Crystal & Symmetry & Method & ΔE$_{f}$ [eV/atom] \\
\hline
orthorhombic barium gallium silicide Ba$_{3}$Ga$_{2}$Si$_{2}$ & Immm & DFT-r2SCAN & -0.56 \\
trigonal cesium sodium vanadium hydride Cs$_{2}$NaVH$_{6}$ & P-3m1 & DFT-r2SCAN & -0.23 \\